Computed values

We ran LDA on TiTa2NbN4 in R3m (at 2 GPa) and found that its N(E) within ~0.2 eV of E_F is 0.432 states/eV per atom.

We ran PBE on tetragonal Fe₂BaAs₂ (+3% [110] uniaxial strain) (remark: doubtful) and found that its N(E) within ~0.2 eV of E_F is 0.599 states/eV per atom, its E_strain is 6.453 meV atom⁻¹ and its uniaxial stress (+ tensile, − compressive) is 3.564 GPa.

We ran WC on ordered W₀.₅Mo₀.₅N in P-3m1 ((10-10) in-plane biaxial strain of +1.6%) and found that its N(E) within ~0.2 eV of E_F is 0.467 states/eV per atom, its Fermi-surface average of v_F is 7.087 10⁵ m/s, its E_strain is 12.80 meV atom⁻¹ and its mean in-plane normal stress in the tension-positive convention is 12.45 GPa.

We ran PBE+D3(BJ) on ZrBaTe₆ in Amm2 ((001) in-plane biaxial strain of -3%) and found that its N(E) within ~0.2 eV of E_F is 0.313 states/eV per atom, its E_strain is 27.27 meV atom⁻¹ and its mean in-plane normal stress in the tension-positive convention is -5.165 GPa.